DFT results

Task: estimate the r2SCAN+rVV10 with HSE06 band edges result for antisite Li on the Sc sublattice in Cs2LiScCl6 in R-3m (3a position with (x, y, z) = (0, 0, 0)) (remark: further charges may be stable).
Answer: transition level above valence band (-1/-2) 2.36 eV and transition level below conduction band (-1/-2) 3.06 eV

Q: What does DD-RSH-CAM give for a N monovacancy in InGa7N8 in Cm (2a position with (x, y, z) = (0.69, 0, 0.0)) (remark: further charges may be stable)?
A: The transition level above valence band (+3/+1) is 1.04 eV, the transition level below conduction band (+3/+1) is 2.03 eV, the transition level above valence band (+1/0) is 3.04 eV and the transition level below conduction band (+1/0) is 0.02 eV.

Q: What does DD-RSH-CAM give for interstitial H in W2SeS3 in Pm?
A: The transition level above valence band (+1/0) is 1.21 eV, the transition level below conduction band (+1/0) is 0.36 eV, the transition level above valence band (0/-1) is 1.29 eV and the transition level below conduction band (0/-1) is 0.27 eV.

Task: estimate the r2SCAN with HSE06 band edges result for Mg on Al's site in HoAl3(BO3)4 in R32 (remark: further charges may be stable; 4f levels left out).
Answer: transition level above valence band (0/-1) 1.75 eV and transition level below conduction band (0/-1) 5.78 eV

Task: estimate the r2SCAN with HSE06 band edges result for Li replacing Ca in CaGaO(BO3) in Ccc2.
Answer: transition level above valence band (0/-1) 2.01 eV and transition level below conduction band (0/-1) 3.84 eV

Q: What does r2SCAN+rVV10 with HSE06 band edges give for N replacing Te in Mg2ZnTe3 in Cc (4a position with (x, y, z) = (0.38, 0.24, 0.62)) (remark: further charges may be stable)?
A: The transition level above valence band (0/-1) is 0.35 eV and the transition level below conduction band (0/-1) is 2.57 eV.

Task: estimate the r2SCAN with HSE06 band edges result for interstitial H in Cu2HfTe3 in C2/m.
Answer: transition level above valence band (+1/0) 0.14 eV, transition level below conduction band (+1/0) 0.41 eV, transition level above valence band (0/-1) 0.16 eV and transition level below conduction band (0/-1) 0.39 eV

Task: estimate the r2SCAN with HSE06 band edges result for the O self-interstitial in corundum-type Ga2O3.
Answer: transition level above valence band (+2/+1) 0.75 eV, transition level below conduction band (+2/+1) 3.87 eV, transition level above valence band (+1/0) 1.37 eV, transition level below conduction band (+1/0) 3.25 eV, transition level above valence band (0/-2) 3.47 eV and transition level below conduction band (0/-2) 1.15 eV

Task: estimate the HSE result for an O monovacancy in NaW2O5(AsO4) in P2_12_12_1 (4a position with (x, y, z) = (0.1, 0.75, 0.2)) (remark: further charges may be stable).
Answer: transition level above valence band (+2/0) 2.49 eV and transition level below conduction band (+2/0) 0.73 eV

Task: estimate the HSE result for a complex of an In monovacancy and Sn replacing In in InGaZnO4 in P2/m (modeled as an ordered alloy) (remark: the host may rearrange around Sn_In–v_In(+1)).
Answer: transition level above valence band (+1/-1) 1.00 eV and transition level below conduction band (+1/-1) 1.98 eV

Q: What does HSE give for a complex of N replacing O and Al replacing Si in hafnon (HfSiO4) (remark: Al_Si–N_O(+4) has rearranged away from the named sites)?
A: The transition level above valence band (+4/+3) is 1.32 eV and the transition level below conduction band (+4/+3) is 5.92 eV.

Task: estimate the r2SCAN with HSE06 band edges result for a S monovacancy in Ag2GaAlS4 in I-4.
Answer: transition level above valence band (+2/0) 0.80 eV, transition level below conduction band (+2/0) 1.90 eV, transition level above valence band (0/-1) 2.16 eV, transition level below conduction band (0/-1) 0.55 eV, transition level above valence band (-1/-2) 2.70 eV and transition level below conduction band (-1/-2) 0.01 eV

Q: What does r2SCAN with HSE06 band edges give for an O monovacancy in orthorhombic perovskite LaScO3 (4c site (0.47, 0.25, 0.6)) (remark: further charges may be stable)?
A: The transition level above valence band (+2/+1) is 3.19 eV, the transition level below conduction band (+2/+1) is 2.66 eV, the transition level above valence band (+1/0) is 4.15 eV and the transition level below conduction band (+1/0) is 1.70 eV.

Q: What does DD-RSH-CAM give for Mg replacing Lu in Na2LuMoO4(PO4) in Ibca (remark: further charges may be stable)?
A: The transition level above valence band (0/-1) is 3.02 eV and the transition level below conduction band (0/-1) is 5.17 eV.

Task: estimate the HSE result for Cu vacancy in Cu2CdGeTe2Se2 in Fmm2.
Answer: transition level above valence band (0/-1) 0.03 eV and transition level below conduction band (0/-1) 0.58 eV

Task: estimate the PBE0 result for a complex of N replacing O and In replacing Zn in wurtzite ZnO.
Answer: transition level above valence band (+1/0) 0.95 eV

Task: estimate the r²SCAN result for a complex of interstitial N and Nb replacing Hf in m-HfO2 (remark: Nb_Hf–N_i(-2) can rearrange into a lower defect; Nb_Hf–N_i(-3) can rearrange into a lower defect; Nb_Hf–N_i can rearrange into a lower defect).
Answer: transition level above valence band (-2/-3) 4.08 eV

Task: estimate the HSE result for Tm replacing Ba in Ba2OTe in P4/nmm (2a position with (x, y, z) = (0.75, 0.25, 0)) (remark: 4f levels left out).
Answer: transition level above valence band (+1/0) 2.58 eV and transition level below conduction band (+1/0) 0.02 eV

Task: estimate the r²SCAN result for a complex of N replacing O and C replacing O in α-quartz SiO2 in P3_221.
Answer: transition level above valence band (+1/0) 2.58 eV

Q: What does r2SCAN with HSE06 band edges give for N replacing O in BaMgTe2O7 in Ama2 (4b position, fractional coordinates 0.25, 0.49, 0.96)?
A: The transition level above valence band (+3/+2) is 0.98 eV, the transition level below conduction band (+3/+2) is 2.83 eV, the transition level above valence band (+2/+1) is 1.03 eV, the transition level below conduction band (+2/+1) is 2.79 eV, the transition level above valence band (+1/0) is 1.73 eV and the transition level below conduction band (+1/0) is 2.09 eV.

Q: What does r2SCAN with HSE06 band edges give for Sb replacing Sn in Sn(SO3)2 in P2_1/c?
A: The transition level above valence band (+1/-1) is 2.38 eV and the transition level below conduction band (+1/-1) is 1.99 eV.

Q: What does HSE give for Pm replacing Ba in BaGeF6 in R-3m (remark: 4f levels left out)?
A: The transition level above valence band (+1/-1) is 6.13 eV and the transition level below conduction band (+1/-1) is 2.44 eV.

Q: What does HSE give for the In self-interstitial in InN in F-43m (remark: further charges may be stable)?
A: The transition level above valence band (+3/+2) is 0.42 eV, the transition level below conduction band (+3/+2) is 0.05 eV, the transition level above valence band (+2/+1) is 0.45 eV, the transition level below conduction band (+2/+1) is 0.02 eV, the transition level above valence band (+1/0) is 0.47 eV and the transition level below conduction band (+1/0) is 0.00 eV.

Task: estimate the r2SCAN with HSE06 band edges result for La on Y's site in YF3 in P63/m.
Answer: transition level above valence band (0/-1) 9.83 eV and transition level below conduction band (0/-1) 0.60 eV